{"compound": "Cd substituting for Ti at the (11-21)[1-100] symmetric tilt grain boundary in hcp Ti", "system": "one Cd atom per 0.25 nm² of boundary, pulled along its normal at 0 K with the lateral lattice held, 36-site bicrystal 5.1 Å across at its narrowest with boundaries 13 Å apart", "method": "RPBE", "remark": "not checked against measurements; a lower structure of the boundary may exist; the cell's two boundaries interact; the boundary hardly binds this guest, so it's unlikely to reach this coverage; usually a few % past an instability", "theoretical strength σth (maximum normal stress in tension) [GPa]": 11.2}
{"compound": "otherwise H-terminated Si(110)", "system": "band of the Si-Cl stretch of Cl bonded to Si (mixed with the motion of the slab's own bonds; 3 modes per cell) at the reacting site after the step SiH2Cl2(g) → SiH2Cl* + Cl* (at two bonded surface atoms (bare Si and bare Si)), 1.3 nm² cell", "method": "r2SCAN+rVV10", "remark": "not checked against measurements; the product may have lower forms", "infrared intensity per cell for polarization perpendicular to the surface [km/mol]": 39}
{"compound": "bare Pt(111)", "system": "C atom (in CH3; bonded to 3 H, and to Pt of the surface) of reacted SiMe3(NHSiMe3) (split into C5H16NSi2 (on Pt) and CH3 (on Pt)), coverage 0.94 per nm²", "method": "RPBE ΔSCF on r2SCAN+rVV10 geometries", "remark": "its lab check passed, but had no case like this; other products may be lower", "EB(C 1s) (EF = 0, calibrated to one experimental line) [eV]": 283.30}
{"compound": "the reaction H2O* → OH* + H* on Rh(111) precovered with 2.5 Me-amd per nm²", "system": "1.57 nm² cell, Me-amd: N,N'-dimethylacetamidinate", "method": "rev-vdW-DF2", "remark": "this method missed its lab check on clean surfaces' barriers", "transition-state energy relative to the adsorbed reactant [eV]": 0.86, "Ea of the reverse step, with the products adsorbed apart as the reference [eV]": 0.85}
{"compound": "α-cristobalite SiO2(101) surface with 4.9 single silanol groups/nm²", "system": "reaction Si-O-H* + LaCp3 → Si-O-La(C5H5)2* + CpH (next cycle's ligand exchange; following O-H* + SiCl4 → O-SiCl3* + HCl and then O-SiCl3* + H2O → O-SiCl2(OH)* + HCl and then O-SiCl2(OH)* + H2O → O-SiCl(OH)2* + HCl and then O-SiCl(OH)2* + H2O → O-Si(OH)3* + HCl; the grafted Si is bonded to one O of the surface), 1.63 nm² cell", "method": "r2SCAN+rVV10", "remark": "this method missed its lab check on barriers; the path ends above the lowest product, and the step's own rise may be far lower", "overall barrier Eb (biggest climb from any state to a downstream state, up to and including desorption) [eV]": 1.09}
{"compound": "*HCOOH → *HCOO + *H on (CH3)3CN*-precovered Mo(110), 1.7 (CH3)3CN* nm⁻²", "system": "1.75 nm² cell", "method": "r2SCAN+rVV10//rev-vdW-DF2", "remark": "the same calculation in rev-vdW-DF2 missed its lab check on clean surfaces' barriers; further bonds break past the saddle", "transition-state energy relative to the adsorbed reactant [eV]": 0.44, "Ea of the reverse step, with the products adsorbed apart as the reference [eV]": 1.84}
{"compound": "orthorhombic Sb2Se3", "space_group": "Pnma", "system": "B on Se's site, on the 4c site with 5 Sb neighbours at a mean 3.00 Å", "method": "DD-RSH-CAM", "closest boron–selenium distance, charge state -1 [angstrom]": 2.03, "B displacement from the ideal lattice site, charge state -1 [angstrom]": 2.75, "closest boron–antimony distance, charge state -3 [angstrom]": 2.26, "B displacement from the ideal lattice site, charge state -3 [angstrom]": 0.45}
{"compound": "zincblende Si0.5Ge0.5", "system": "Co_i, an ordered alloy, charge 0, spin 3/2, about Td symmetry, nucleus: Si with 4 Ge at 2.40 Å, 9.9 Å from the atom with the most spin, mean of 12 alike", "method": "PBEsol on HSE06 geometries", "remark": "not a gapped ground state in this method", "atomic spin population (Voronoi partitioning) [electrons]": 0.007}
{"compound": "amorphous Si2N2O surface bearing 1.7 NH2 groups, 3.4 OH groups and 3.4 NH groups per square nanometer", "system": "etch step (*O)Si(OH)3 + H2O(g) + H2O(g) → *OH + H2O(g) + Si(OH)4(g) (H2O breaking the last Si-O back bond, with a second H2O as the proton's relay; once the site has reacted with 2 H2O), at the Si that starts bonded to O at 1.62, O at 1.62, O at 1.63 and O at 1.63 Å, whose 1.62 Å bond breaks, 1.18 nm² cell", "method": "HSE06-D3(BJ)//r2SCAN+rVV10", "remark": "its edge-sharing tetrahedra may be unusually reactive; one patch of a glass that a learned potential made; one site of one small amorphous model; the surface is metastable, as it has a lower form", "calculated thin-slab band gap including surface states after the reaction step and removal of any gaseous product [eV]": 5.25, "vacuum-referenced energy of the slab's highest occupied state after reaction and desorption of any volatile product [eV]": -6.61, "bottom of the slab's unoccupied states relative to vacuum at the end of the step, with any evolved gas removed [eV]": -1.37}
{"compound": "Zr solute at the (11-21)[1-100] symmetrical tilt grain boundary in hcp Ru", "system": "one solute atom per 0.84 nm²", "method": "r²SCAN", "remark": "this method missed its lab check", "lowest segregation energy, referenced to a substitutional site in bulk Ru (negative values favour segregation) [eV]": -0.54}
{"compound": "initially bare InP(110), after adsorbing 4.1 I per nm²", "system": "removal of one surface atom as PI3(g), 1.47 nm² cell", "method": "rev-vdW-DF2//r2SCAN+rVV10", "remark": "not checked against measurements; a rebuilt layer, which a real surface needn't reach; an upper bound", "energy of removal at the most favourable site found, using surface ligands where any are needed [eV]": 5.55}
{"compound": "Ta at the Σ7 (111) twist grain boundary of fcc Cu", "system": "substituting for Cu, 0.86 solute atoms per nm²", "method": "PBEsol + Landauer transport", "remark": "the same calculation in r2SCAN missed its lab check on pure metals' clean boundaries; the solute changed the boundary's structure; may not be converged", "ΔRA relative to the clean boundary [fΩ m²]": 0.115, "resistance-area product [fΩ m²]": 0.221, "average probability of electron reflection [%]": 19.8, "Landauer G/A [×10¹⁵ S/m²]": 0.8950}
{"compound": "cleavage of the Si–O bond by H3PO4 in water for the Si(OSiH3)2(OCH3)-OSiH3 cluster model of SiO2", "system": "3 further explicit waters, etchant at 1 mol/L, associative path", "method": "r2SCAN-D4/SMD//B3LYP-D4", "remark": "this method missed its lab check; in ωB97M-V/SMD it lies below a neighboring minimum, so is no barrier from that side", "Gibbs free energy change from the isolated reactants to transition state 3 (silicon–oxygen bond scission) at 25 °C [kJ mol⁻¹]": 73.0}
{"compound": "sapphire (alumina)", "system": "Zr_Al-H_i, charge -1, spin 1/2, about C1 symmetry, nucleus: Zr with 1 H at 1.77 Å and 6 O at 2.07 to 2.22 Å, part of the defect and with the most spin", "method": "HSE06", "remark": "hardly checked against measurements for such a metal; much of the isotropic part may be the PAW potential's error; the isotropic part is numerically unsure by about 3 MHz; the orbital term is left out, and may be large; the isotropic part lacks core polarization", "⁹¹Zr hyperfine interaction tensor eigenvalue closest to zero [MHz]": 102, "A(⁹¹Zr) principal value (middle in magnitude) [MHz]": 110, "⁹¹Zr principal hyperfine coupling constant of largest magnitude [MHz]": 181}
{"compound": "an As vacancy near the interface of pseudomorphic Al0.25Ga0.75As on GaAs(001)", "system": "0.7 Å into the GaAs from interface 1, at a site bonded to 4 Ga", "method": "HSE06", "remark": "one site in one model; a metastable level; the defect moves or rebonds away from this site; not converged with the cell's size; this method missed its lab check", "Fermi level position above the GaAs VBM where the stable charge state changes between -1 and -2 [eV]": 1.21, "(-1/-2) charge transition level below the CBM of GaAs [eV]": 0.04, "Fermi level position above the Al0.25Ga0.75As VBM where the stable charge state changes between -1 and -2 [eV]": 1.34, "(-1/-2) charge transition level below the CBM of Al0.25Ga0.75As [eV]": 0.23, "Fermi level position above the GaAs VBM where the stable charge state changes between -2 and -3 [eV]": 0.73, "(-2/-3) charge transition level below the CBM of GaAs [eV]": 0.52}
{"compound": "amorphous In-Ga-Zn-O (In:Ga:Zn = 2:1:3)", "system": "O atom (bonded to 1 In and 2 Zn; 3.90 Å from the defect) at interstitial H (charge +1; as a hydroxyl; nearest metals In at 2.5 Å, In at 2.6 Å, Ga at 2.6 Å, Zn at 2.7 Å and In at 2.7 Å)", "method": "r²SCAN", "remark": "not checked against measurements; a learned potential made the glass; without the cell's charged background, about 0.2 eV higher per unit of positive charge; with the core hole its sign may differ", "ΔEB(O 1s, initial state) with respect to the pristine-film O average [eV]": -0.34, "change in the atom's initial-state O 1s binding energy on introducing the defect [eV]": 0.10}
{"compound": "(11-20) face of 4H-SiC, initially bare, after uptake of 29.8 H per square nanometre", "system": "reaction 1/2 H2(g) → H(surface), 1.07 nm² cell", "method": "r2SCAN+rVV10", "remark": "this method missed its lab check on metals; a rebuilt layer, which a real surface needn't reach", "avg. reaction energy, zero to current coverage [eV]": -0.65, "mean ΔE_rxn from 22.4 nm⁻² up to this coverage [eV]": -0.10}
{"compound": "1L WS2 covered by amorphous HfO2", "system": "Hf atom (bonded to 6 O at 1.96 to 2.30 Å; 1.9 Å from the defect's centre; 2.2 Å into the amorphous HfO2 from the interface) at an O vacancy (charge +2; 1.1 Å into the amorphous HfO2 from the interface) in a stack", "method": "r2SCAN ΔSCF on HSE06+D3(BJ) geometries", "remark": "atoms' shifts narrowly missed their lab check; one small model of the interface; atoms move off their sites; the defect has rebonded away from its first site; the frozen core made Hf's shifts 21% too large in test molecules", "Hf 4f chemical shift from the average binding energy in the bulk-like region of the amorphous HfO2 in the absence of the defect [eV]": 0.71}
{"compound": "boron nitride", "space_group": "F-43m, cubic", "system": "Mn_B, charge -1, spin 5/2, about Td symmetry, nucleus: B with 4 N at 1.56 to 1.57 Å, 4.44 Å from the atom with the most spin, mean of 12 alike", "method": "r2SCAN on HSE06 geometries", "remark": "in a test radical the isotropic part was over 25% off the all-electron value", "isotropic ¹¹B hyperfine coupling constant [MHz]": -0.03, "A_dip(¹¹B) (A∥ = A_iso + 2A_dip) [MHz]": 0.28}
{"compound": "hexagonal gallium nitride", "system": "Sc_Ga-V_Ga, charge 0, spin 3/2, about Cs symmetry, nucleus: Sc with 4 N at 1.99 to 2.11 Å, part of the defect, 4.63 Å from the atom with the most spin", "method": "r2SCAN on HSE06 geometries", "atomic spin population (Voronoi partitioning) [electrons]": -0.001}
{"compound": "antipolar Pbca-HfO2 with 3.12% of the host cations replaced by beryllium and 1.56% of the oxygen sites left vacant to compensate", "system": "clamped to the polar phase's (001) plane at +2% biaxial strain, in its own lowest orientation, one quasi-random Hf31BeO63 cell", "method": "HSE06 on r2SCAN+rVV10 geometries", "remark": "not checked against measurements", "calculated energy band gap (counting any defect levels) [eV]": 5.29}
{"compound": "platinum cobalt oxide", "space_group": "R-3m, rhombohedral", "system": "delafossite structure, in shear on (0001) along [0-110], other stresses relaxed", "method": "r²SCAN", "initial shear modulus [GPa]": 85}
{"compound": "bixbyite In2O3", "space_group": "Ia-3", "system": "Sn on In's site next to a vacancy of O, on the In site with 6 O neighbours at a mean 2.19 Å, net spin 0 μB at charge +3 and 1 μB at charge +2", "method": "DD-r2SCAN", "remark": "one charge is never the lowest (negative U); the pair isn't bound at some charges; the host also self-traps holes; such values missed their lab check", "Eem for hole capture at q = +2 (vertical, if radiative) [eV]": 1.96}
{"compound": "hydroxylated anatase TiO2(001), with 4.7 terminal OH per nm²", "system": "etch step *Ti + *OH + HCl(g) → *Ti-Cl + H2O(g) (HCl turning OH into H2O), 1.28 nm² cell", "method": "rev-vdW-DF2//r2SCAN+rVV10", "remark": "not checked against measurements", "adsorption energy before reaction (negative if bound) [eV]": -0.49, "ΔEr from isolated reactants to desorbed products [eV]": 1.13, "reaction energy from the separated reactants to the adsorbed products, before desorption [eV]": -0.35}